DFT results

| compound | space group | case | method | remark | result |
|---|---|---|---|---|---|
| TlDyS2 | R-3m | - | r²SCAN + spin-orbit coupling | - | S (undoped, 900 K) 406 μV/K |
| ErKO2 | R-3m, no. 166 | absolute temperature 300 K | r²SCAN | - | lattice thermal conductivity κL in the a direction 13 W/(m K); lattice thermal conductivity κl in the b direction 13 W/(m K); κ_lat (c axis) 4.2 W/(m K) |
| UFeBa3S6 | R-3c, no. 167 | absolute temperature 600 K | r²SCAN+rVV10 | - | phonon frequency at 50% of cumulative κ_lat (grain size 100 nm) 38 cm^-1; phonon frequency at 90% of cumulative κ_lat (grain size 100 nm) 128 cm^-1 |
| V2InYO8 | I-4m2, no. 119 | - | r²SCAN | signs depend on the cell's orientation | Pockels coefficient r13 1.29 pm/V; Pockels coefficient r51 -0.27 pm/V |